Calculated properties

rhombohedral Ba₄Zn₃ (space group R-3m), Vac_Zn[0] defect (8-fold site), 28-atom cell
functional: r2SCAN meta-GGA
density of states within about 0.4 eV of the Fermi energy: 1.076 states/eV per atom

rhombohedral Hf₃ZrN₄ (space group R3m), Vac_Hf[0] defect (site 1 of 3), 32-atom cell
functional: r2SCAN meta-GGA
density of states within about 0.4 eV of the Fermi energy: 0.283 states/eV per atom

Sc2NO (space group R-3m), neutral B interstitial, 28-atom cell
functional: DFT (PBEsol)
density of states within about 0.4 eV of the Fermi energy: 0.210 states/eV per atom

rhombohedral CaY₂Al₉ (space group R-3m), Sr_Y defect, 1 in 8
functional: r2SCAN meta-GGA
density of states within about 0.4 eV of the Fermi energy: 0.424 states/eV per atom